AlGaN₂ (space group No. 123); DFT (LDA); AlN–GaN mixing energy (Fm-3m endmembers as reference): 36.14 meV per atom